DFT results

Task: estimate the r²SCAN+rVV10 with HSE06 band edges result for the MgTa2O6(101)/B(01-12) heterojunction, lattice match 2.
Answer: ΔEv (MgTa2O6 relative to B) -4.10 eV and ΔEc (MgTa2O6 relative to B) -1.71 eV

Q: What does r2SCAN meta-GGA give for Ba3Lu4O9 [R32]?
A: The modulus of elasticity in shear is 58 GPa and the Young's modulus E is 150 GPa.

Task: estimate the r²SCAN+rVV10 with HSE06 band edges result for the MgGeP2(100)/Mg2GeO4(111) heterojunction.
Answer: ΔEv (MgGeP2 relative to Mg2GeO4) 3.74 eV and ΔEc (MgGeP2 relative to Mg2GeO4) 0.573 eV

Task: estimate the r²SCAN+rVV10 result for the Ni3Se2(10-11)/Ni3S2(10-11) interface.
Answer: ideal work of separation 1.82 J/m^2, minimum atom–atom distance between film and substrate 2.26 Å and Φ(Ni3Se2) − Φ(Ni3S2) -0.0207 eV

Q: What does r2SCAN meta-GGA give for Si(110) with a Ni2Si overlayer, with segregated Se?
A: The interfacial energy γ is 1.08 J/m^2.

Q: What does r²SCAN+rVV10 with HSE06 band edges give for the Ca2SnO4(101)/Ge(110) heterojunction?
A: The ΔEv (Ca2SnO4 relative to Ge) is -3.18 eV and the ΔEc (Ca2SnO4 relative to Ge) is 0.628 eV.

Q: What does r²SCAN+rVV10 with HSE06 band edges give for a ScPt3(100)/Bi2GeO5(110) stack, lattice match 3 (remark: this method failed a lab check: a barrier's change between two metals on one substrate)?
A: The n-type Schottky barrier height is 1.22 eV and the p-type Schottky barrier height is 2.31 eV.

Q: What does r²SCAN+rVV10 give for F-43m YPtSb(110) on Fm-3m NaF(100), fit 2?
A: The ideal work of separation is 0.608 J/m^2, the minimum atom–atom distance between film and substrate is 2.31 Å and the interfacial dipole is 2.21 eV.

Q: What does r²SCAN+rVV10 with HSE06 band edges give for I4/mcm Mo5Si3(100) on I4/mmm Ca4Sb2O(001) (remark: this method failed a lab check: a barrier's change between two metals on one substrate)?
A: The n-type Schottky barrier height is 0.761 eV and the p-type Schottky barrier height is 0.603 eV.

Task: estimate the r²SCAN+rVV10 with HSE06 band edges result for a TiAlN2(001) [rock salt (100)]/PbF2(111) stack (remark: this method failed a lab check: a barrier's change between two metals on one substrate).
Answer: n-type Schottky barrier height 1.27 eV and p-type Schottky barrier height 4.16 eV

Task: estimate the r²SCAN+rVV10 with HSE06 band edges result for the 2D heterostructure SnS/GeSe.
Answer: ΔEc (SnS relative to GeSe) 0.191 eV

Task: estimate the r2SCAN meta-GGA result for δ-lanthanum metaborate.
Answer: mass density 4.88 g/cm³, energy above the lowest-energy combination of other phases 2 meV/atom and crystal binding energy relative to isolated atoms 6.94 eV per atom
In the lab, LaB3O6 (monoclinic, C2/c) shows a density of 4.18 g/cm³ (single crystal).

Task: estimate the r²SCAN+rVV10 with HSE06 band edges result for the AlAsO4(0001)/MoSe2(0001) heterojunction.
Answer: ΔEv (AlAsO4 relative to MoSe2) -3.45 eV and ΔEc (AlAsO4 relative to MoSe2) 1.38 eV

Task: estimate the r²SCAN+rVV10 result for Rh(001)/Al2O3(01−12) (corundum structure).
Answer: interlayer distance at the interface 1.99 Å

Task: estimate the r²SCAN+rVV10 result for the MgBr2(0001)/Si(110) interface, lattice match 3.
Answer: ideal work of separation 0.156 J/m^2, minimum atom–atom distance between film and substrate 3.56 Å and interfacial dipole -0.345 eV

Task: estimate the r²SCAN+rVV10 result for Im-3m V(100) on I41/amd Mg2NF(001) (remark: this method failed a lab check: work of separation).
Answer: ideal work of separation 2.43 J/m^2

Task: estimate the r²SCAN+rVV10 with HSE06 band edges result for the Bi2Se3O10(110)/Si(111) heterojunction, lattice match 3.
Answer: ΔEv (Bi2Se3O10 relative to Si) -2.63 eV and ΔEc (Bi2Se3O10 relative to Si) 0.946 eV

Task: estimate the r²SCAN+rVV10 with HSE06 band edges result for the CuGaTe2(110)/PbS(110) heterojunction.
Answer: ΔEv (CuGaTe2 relative to PbS) 0.293 eV and ΔEc (CuGaTe2 relative to PbS) 1.05 eV

Q: What does r²SCAN+rVV10 with HSE06 band edges give for a NdZn(100)/Sb2AsS2(20-1) stack (remark: this method failed a lab check: a barrier's change between two metals on one substrate; 4f levels left out)?
A: The n-type Schottky barrier height is 0.0877 eV and the p-type Schottky barrier height is 0.519 eV.

Task: estimate the r²SCAN+rVV10 result for the Ag(111)/Ti3Ge(101) interface, lattice match 2.
Answer: ideal work of separation 2.48 J/m^2, minimum atom–atom distance between film and substrate 2.56 Å and Φ(Ag) − Φ(Ti3Ge) 0.530 eV

Q: What does a dielectric-dependent hybrid+SOC give for the PbHfO3/CaHfO3 heterojunction, coherently strained to (001)-oriented CaHfO3?
A: The ΔEv (PbHfO3 relative to CaHfO3) is 1.09 eV, the computed Eg(PbHfO3) is 3.05 eV and the computed Eg(CaHfO3) is 6.70 eV.

Task: estimate the dielectric-dependent PBE0 result for amorphous Ge0.6Sc0.4O1.8 on GaN (remark: a learned potential made the glass).
Answer: computed band-gap energy of the gate insulator 6.11 eV

Task: estimate the r²SCAN+rVV10 result for the Ti(10-10)/LiI(100) interface.
Answer: minimum atom–atom distance between film and substrate 2.88 Å and interfacial dipole 1.32 eV

Task: estimate the r²SCAN+rVV10 result for the 2D heterostructure CdI2/HfS2.
Answer: binding energy Eb 11.4 meV Å⁻², van der Waals gap 3.57 Å and interfacial dipole -0.0841 eV

Task: estimate the r²SCAN+rVV10 result for the GeSe(001)/CuGaS2(110) interface.
Answer: ideal work of separation 0.452 J/m^2, minimum atom–atom distance between film and substrate 2.40 Å and interfacial dipole -0.850 eV

Task: estimate the r²SCAN+rVV10 with HSE06 band edges result for the BaHfN2(001)/Sr2Nb2O7(010) heterojunction.
Answer: ΔEv (BaHfN2 relative to Sr2Nb2O7) 3.45 eV and ΔEc (BaHfN2 relative to Sr2Nb2O7) 1.54 eV

Q: What does r²SCAN+rVV10 give for the Mg(10-10)/Co2B(101) interface?
A: The ideal work of separation is 2.74 J/m^2, the minimum atom–atom distance between film and substrate is 2.26 Å and the Φ(Mg) − Φ(Co2B) is -0.873 eV.

Q: What does r²SCAN+rVV10 give for the Pt3Ge2(001)/RuAl(111) interface?
A: The ideal work of separation is 4.13 J/m^2, the minimum atom–atom distance between film and substrate is 2.45 Å and the Φ(Pt3Ge2) − Φ(RuAl) is 0.203 eV.

Task: estimate the r²SCAN+rVV10 with HSE06 band edges result for the Mg3Nb6O11(01-12)/InP(110) heterojunction.
Answer: ΔEv (Mg3Nb6O11 relative to InP) 0.775 eV and ΔEc (Mg3Nb6O11 relative to InP) 0.574 eV

Task: estimate the r²SCAN+rVV10 result for the Nb2AlC(0001)/SrBi2Ta2O9(110) interface (remark: this method failed a lab check: work of separation).
Answer: ideal work of separation 3.93 J/m^2

Task: estimate the r²SCAN+rVV10 with HSE06 band edges result for the NaScO2(0001)/CuInS2(101) heterojunction.
Answer: ΔEv (NaScO2 relative to CuInS2) 0.213 eV and ΔEc (NaScO2 relative to CuInS2) 4.81 eV

Task: estimate the r²SCAN+rVV10 with HSE06 band edges result for a ScSi(010)/rhombohedral CuAlO2(01-12) stack (remark: this method failed a lab check: a barrier's change between two metals on one substrate).
Answer: n-type Schottky barrier height 1.04 eV and p-type Schottky barrier height 2.46 eV